First-principles data

- Pt4S4Se3Te (Pm), neutral S vacancy (site 3 of 4), 24-atom cell, from the pure elements: MACE-MPA-0 (machine-learned potential) (remark: doubtful: it includes the strain energy of another functional's geometry) formation energy E_f 1.47 eV
- Fe4NiGa2 (R-3m), neutral C interstitial, 28-atom cell, from the pure elements: r2SCAN+rVV10 (remark: doubtful: it includes the strain energy of another functional's geometry) formation energy E_f 1.66 eV
- orthorhombic HfCrCo intermetallic (Amm2), neutral Hf vacancy (next to 5 Co, 7 Cr and 4 Hf), 36-atom simulation cell, with respect to the elemental phases: r2SCAN+rVV10 (remark: doubtful: it includes the strain energy of another functional's geometry) formation energy E_f 3.89 eV
- ZrPd14In (P4/mmm), neutral In-on-Pd antisite (site 3 of 5), 32-atom cell, from the pure elements: r2SCAN+D3(BJ)-ATM formation energy E_f -1.87 eV
- Nb2Mn3Ge (R-3m), neutral Mn vacancy, 24-atom cell, from the pure elements: revTPSS (remark: doubtful: it includes the strain energy of another functional's geometry) formation energy E_f 2.83 eV
- Rb2AuCl (R-3m), neutral Li interstitial, 28-atom cell, from the pure elements: optB86b-vdW (remark: doubtful: it includes the strain energy of another functional's geometry) formation energy E_f 0.15 eV
- hexagonal MoIr6Rh intermetallic (P-6m2), neutral N interstitial, 24-atom simulation cell, with respect to the elemental phases: DFT (r2SCAN) (remark: doubtful) formation energy E_f 2.48 eV
- monoclinic Pb2Cd2SnSe5 (lead cadmium tin selenide) (C2/m), neutral Sn-on-Se antisite (next to 6 Pb), 30-atom simulation cell, with respect to the elemental phases: DFT (PBEsol) formation energy E_f 2.51 eV
- hexagonal Ni2Cu3Al3 intermetallic (P-62m), neutral Al-on-Ni antisite, 24-atom simulation cell, with respect to the elemental phases: r2SCAN+rVV10 formation energy E_f 1.54 eV
- tetragonal CaLa4Se5 (calcium lanthanum selenide) (I4/m), neutral Ca-on-La antisite, 30-atom simulation cell, with respect to the elemental phases: PET-MAD-S 1.6 (machine-learned potential) formation energy E_f 0.10 eV
- tetragonal CdHgZn2S4 (cadmium mercury zinc sulfide) (I-4), neutral Hg vacancy, 32-atom simulation cell, with respect to the elemental phases: DFT-LDA (remark: doubtful: it includes the strain energy of another functional's geometry) formation energy E_f 3.29 eV
- cubic ZrRhAs (zirconium rhodium arsenide) (F-43m), neutral Rh interstitial, 24-atom simulation cell, with respect to the elemental phases: MACE-MPA-0 (machine-learned potential) formation energy E_f 1.64 eV
- Mg8SiGe3 (Pm-3m), neutral Ge vacancy, 24-atom cell, from the pure elements: DFT (PBEsol) formation energy E_f 2.29 eV
- hexagonal ZnMoN2 (zinc molybdenum nitride) (P63mc), neutral Zn-on-Mo antisite, 32-atom simulation cell, with respect to the elemental phases: hybrid DFT (HSE06) (remark: doubtful: it includes the strain energy of another functional's geometry) formation energy E_f 6.26 eV
- Rb2ReFCl5 (I4mm), neutral F vacancy, 36-atom cell, from the pure elements: DFT (PBEsol) formation energy E_f 4.55 eV
- In3Ga3Al2P8 (Pmm2), neutral Al vacancy (site 1 of 2), 64-atom cell, from the pure elements: PET-MAD-S 1.6 (machine-learned potential) formation energy E_f 4.70 eV